DFT results

formula  space group  case  method  remark  EA [eV]
GaAlN2  Pna21  (010) surface, 9.4 Å film  DFT (PBEsol)  -  3.48
Ga2TeSe  C2/m  sheet, 1 layer  HSE06+D3(BJ)  -  3.67
FrK2As  Fm-3m  (110) surface, 8.8 Å film  HISS  -  2.27
Ag2B2SSe3  C2  (1 0 0)-oriented surface, t_film = 13.5 Å  DFT (PBEsol)  -  4.05
Zr2Se3Te  Cm  isolated sheet, 2-layer-thick film  DFT (r2SCAN)  -  5.10
Ca2PbSnO6  P21/c  (0 1 0)-oriented surface, t_film = 8.7 Å  DFT (r2SCAN)  -  5.09
GaAl2P3  P31m  (10-10)-oriented surface, t_film = 17.3 Å  hybrid DFT (HSE06)  -  3.63
FrInO2  I-42d  (1 1 0)-oriented surface, t_film = 20.2 Å  HISS  doubtful: the cell may not be fully relaxed  2.32